CoNiCu in P3m1, at 8 GPa by DFT (LDA) -> volume 10.0 Å³ per atom